Calculated properties

amorphous InGaZnO_x (In/Ga/Zn molar ratio 1/2/1), In atom (neighbours O at 2.07, 2.11, 2.13, 2.16 and 2.20 Å; nearest metal Zn at 2.97 Å; 4.69 Å from the defect) at an O vacancy (charge +1; the missing O was bonded to 2 Ga and 1 Zn; nearest metals Zn at 1.8 Å, Ga at 1.8 Å, Ga at 2.9 Å, Ga at 3.2 Å and Ga at 3.2 Å)
functional: LAK on r2SCAN geometries
remark: a learned potential made the glass; this form is never the stable one in HSE06
s-like net spin within the atom's PAW radius: 0.002 electrons
np↑ − np↓ within the atomic PAW sphere: 0.002 electrons
d component of the site-projected spin magnetisation (PAW sphere): 0.001 electrons

one Pd adatom on defective free-standing monolayer 1T-PtSe₂ (one Pt vacancy)
functional: HSE06+rVV10 on r2SCAN+rVV10 geometries
remark: the same calculation in r2SCAN+rVV10 missed its lab check; a much deeper state that heals the lattice may be missing
binding energy at the most stable site, relative to the free atom (positive = bound): 4.39 eV
ΔE at the most stable site, relative to an adatom on the defect-free sheet: -2.19 eV

F-terminated α-Al₂O₃(0001) (10.2 F/nm²), reaction Al* + 3 F* + 3 CH3OH(g) → Al vacancy + Al(OCH3)3(g) + 3 HF(g) at a top Al atom (originally bonded to 3 F and 3 O), rebuilt surface geometry, in-plane cell area 1.37 nm²
functional: ωB97M-V//r2SCAN+rVV10
remark: r2SCAN+rVV10 missed its lab check on which materials etch; the starting site has a lower form; the surface has many rebuilt forms, and lower ones may exist
overall reaction energy, normalised to the number of atoms removed: 6.08 eV

methylated amorphous SiO₂ as a model for SiOCH, with 2.8 Si–CH₃ nm⁻² and 1.4 OH nm⁻², reaction O-H* + MoO2Cl2 → O-MoO2Cl* + HCl at a full inhibitor layer of (dimethylamino)trimethylsilane (bound by SiMe3(NMe2) + H* → SiC3H9* + C2H7N; 0.7 per nm²), 10 Pa gas pressure, 1.45 nm² cell
functional: transition-state theory on rev-vdW-DF2//r2SCAN+rVV10
remark: not checked against measurements; one patch of a glass that a learned potential made; the slab may have a lower form; with estimated vibrations
lg(r_net / s⁻¹) per site, competing pathways excluded, T = 250 °C: -6.7
lg(r_net / s⁻¹) per site, competing pathways excluded, T = 400 °C: -5.3
lg(r_net / s⁻¹) per site, competing pathways excluded, T = 550 °C: -4.3

NiSi in Pnma, Fe on Ni's site
functional: PBEsol on r2SCAN geometries
remark: not checked against measurements
solution energy of Fe relative to bulk Fe and bulk Ni: 0.04 eV

polar orthorhombic (Pca21) ZrO₂ with Mg on 3.12% of the cation sites and Mo on 3.12% of the cation sites, at zero stress, single quasirandom Zr₃₀MgMoO₆₄ supercell without domain walls, tensor axes: 1 long axis, 3 along P (P = 0 in fluorite)
functional: r2SCAN+rVV10
remark: not checked against measurements
elastic tensor component C44: 83 GPa
elastic tensor component C55: 82 GPa
elastic tensor component C66: 117 GPa

wurtzite GaN in P63mc, Ge on N's site, charge +1, spin 1, about C3v symmetry, nucleus: Ga with 3 N at 1.90 to 1.92 Å and 1 Ge at 2.35 Å, 2.35 Å from the atom with the most spin, mean of 3 alike
functional: PBEsol on HSE06 geometries
CQ(⁶⁹Ga): 34.4 MHz
∫(ρ↑ − ρ↓) dV over the atom's Voronoi cell: 0.124 electrons

pair of neutral Li and Au atoms in vacuum, lowest potential curve found, separated-atom asymptote set to zero
functional: scalar-relativistic r2SCAN
remark: not checked against measurements
V(r = 0.9 Å): 50.88 eV
V(r = 1 Å): 31.96 eV
V(r = 1.1 Å): 19.93 eV
V(r = 1.2 Å): 12.18 eV
V(r = 1.3 Å): 7.097 eV
V(r = 1.4 Å): 3.699 eV

the gas-phase reaction GaEt3 → GaEt2 + Et
functional: ωB97M-V//PBE0-D3(BJ)
remark: not checked against measurements
bond dissociation energy at 298 K (as an enthalpy): 293.1 kJ/mol
ΔrG (298 K, 1 bar): 236 kJ/mol
ΔrG (500 K, 1 bar): 196 kJ/mol
ΔrG (700 K, 1 bar): 157 kJ/mol

non-crystalline InGaZnO₄, Ga atom (bonded to 5 O; 3.83 Å from the defect) at an O vacancy (charge +2; the missing O was bonded to 1 In and 3 Zn; nearest metals Zn at 2.0 Å, Zn at 2.1 Å, In at 2.3 Å, Zn at 2.6 Å and In at 3.2 Å)
functional: r²SCAN
remark: such values missed their lab check; a learned potential made the glass
nuclear quadrupole coupling constant C_Q of ⁷¹Ga: -20.1 MHz
asymmetry parameter of the nuclear quadrupole interaction: 0.50

Si-rich hydrogenated amorphous silicon nitride (a-SiN:H, 13 at.% H, Si₅₂N₅₆H₁₆ supercell), reaction Si-N + NH3 → Si-NH2 + H-N of one molecule with one Si-N bond, one typical 1.71 Å Si–N bond, bonded neighbours: 1 H and 3 N for the target Si, 3 Si for the outgoing N, whose back-bonds lie at 115° and 118° to the bond
functional: rev-vdW-DF2 on r2SCAN+rVV10 geometries
remark: not checked against measurements; the glass is a bond-switching model; other bonds change too; includes a lasting rearrangement of the glass
insertion energy of the intact molecule from the gas phase to a site beside the bond in the empty glass: 0.68 eV

hydrogen interstitial (H_i) in a-In-Ga-Zn-O with In:Ga:Zn = 10:1:1, averaged across sites, EF at the CBM, relative to half the H₂ energy
functional: r²SCAN
remark: a learned potential made the glass; not checked against measurements; some of its traps are shallow in r2SCAN, and may ionise in a larger cell
E_f (q = -1): 1.12 eV

shorted capacitor of wurtzite Al0.67Sc0.33N (0001) on Pt(111) and under Ti-ended TiN(111), 8 cation planes thick, ordered alloy with zigzag chains of the rarer cation, fcc Pt and rock-salt TiN strained to fit the film, abrupt single-domain model, polarized toward the top interface
functional: RPBE on r2SCAN+rVV10 geometries
remark: not checked against measurements; the top electrode is strained by up to 5.6%
normal component of the electric field within the film (negative if directed against the polarisation): -0.7 MV/cm

Lu/Ta co-doped tetragonal ZrO₂ (P42/nmc) with 6.25% Lu and 6.25% Ta on the cation sites, cell and ions relaxed to zero stress, single Zr₂₈Lu₂Ta₂O₆₄ SQS cell
functional: HSE06 on r2SCAN+rVV10 geometries
remark: not checked against measurements
calculated energy gap (counting any defect levels): 5.48 eV

bare Cu(111) surface, reaction HexSH → SH* + C6H13* (HexSH = hexanethiol), 10 Pa gas pressure, 0.88 nm² cell
functional: transition-state theory on r2SCAN+rVV10
remark: this method missed its lab check on sticking probabilities; crowded by its periodic images; the product can fall back, so it assumes a further step that takes 1 s; with estimated vibrations
lg(r_net / s⁻¹) per site, competing pathways excluded, T = 150 °C: 2.1
lg(r_net / s⁻¹) per site, competing pathways excluded, T = 250 °C: 0.7
lg(r_net / s⁻¹) per site, competing pathways excluded, T = 350 °C: -1.7
lg(r_net / s⁻¹) per site, competing pathways excluded, T = 450 °C: -3.4

ZnTe in No. 216, slip by 1/2[110] on the (001) plane, slip between atomic layers separated by 1.53 Å
functional: LDA on r2SCAN geometries
remark: not checked against measurements
γus (normal relaxation only): 1465 mJ/m²